Computed values

With r²SCAN+rVV10, we obtain for a free-standing (100) slab of monoclinic (P21/c) Hf$_{0.5}$Zr$_{0.5}$O$_2$ with 6 cation layers (Hf and Zr in alternate planes, with 1 NH3 taken up on each face per 27 Å² cell) (remark: not checked against measurements) a σ$_{surf}$ along the 5.21 Å cell vector (tension-positive convention) of 0.84 N/m, a surface stress in the in-plane direction orthogonal to the 5.21 Å edge of the surface cell (positive values tensile) of -1.14 N/m and an absolute shear surface stress along the 5.21 Å lattice vector of 0.00 N/m.